First-principles data

Task: estimate the r2SCAN+rVV10 result for Cu8Zn3 (space group C2/m).
Answer: magnetization M 0.00 μ_B/atom

Q: What does r²SCAN give for C36 ZrFe2 (space group P63/mmc)?
A: The magnetization M is 1.21 μ_B/atom.
In the lab, ZrFe2 (cubic Laves, Fd-3m) shows a saturation moment per atom of 1.04 μB (polycrystal, 4.2 K, saturation magnetization).

Q: What does r²SCAN give for Y4Rh7As6 (space group Im-3m)?
A: The magnetization M is 0.00 μ_B/atom.

Task: estimate the r²SCAN result for BaCuS3 (space group P2_1/c).
Answer: magnetization M 0.00 μ_B/atom

Q: What does r2SCAN+rVV10 give for Cu2BeSnTe4 (space group Pmn2_1)?
A: The magnetization M is 0.00 μ_B/atom.

Q: What does r²SCAN give for TiV2C3 (space group Immm)?
A: The magnetization M is 0.00 μ_B/atom.

Q: What does r2SCAN+rVV10 give for NpAsTe (space group P2_1/m)?
A: The magnetization M is 0.00 μ_B/atom.

Q: What does r2SCAN+rVV10 give for Cd8Zn23FeTe32 (space group P-42m) (remark: the magnetic order is undecided)?
A: The magnetization M is 0.00 μ_B/atom.

Task: estimate the r²SCAN result for Nb3B2 (space group P4/mbm).
Answer: magnetization M 0.00 μ_B/atom

Q: What does r²SCAN give for Ti8W2Ir (space group C2/m) (remark: the magnetic order is undecided)?
A: The magnetization M is 0.00 μ_B/atom.

Task: estimate the r²SCAN result for LaPb2Bi2 (space group Cmcm).
Answer: magnetization M 0.00 μ_B/atom

Task: estimate the HSE06+D3 result for defect chalcopyrite zinc thiogallate (space group I-4).
Answer: magnetization M 0.00 μ_B/atom

Task: estimate the r²SCAN result for In2O(PO4) (space group P-1).
Answer: magnetization M 0.00 μ_B/atom

Q: What does vdW-DF-cx give for orthorhombic lead monoxide?
A: The magnetization M is 0.00 μ_B/atom.

Q: What does r2SCAN+rVV10 give for Cu2InAlTe2Se2 (space group C2)?
A: The magnetization M is 0.00 μ_B/atom.

Q: What does r²SCAN give for HfTa2B4 (space group Immm)?
A: The magnetization M is 0.00 μ_B/atom.